Calculated properties

crystal & space group & method & enthalpy of formation [eV per atom] \\
\hline
W$_{5}$Mo & Cmmm, No. 65 & SevenNet-0 (machine-learned potential) & 0.0 \\